First-principles data

HSE12s run on Ga2B5N6P in R3m (remark: doubtful) finished: calculated direct gap Eg,dir = 1.495 eV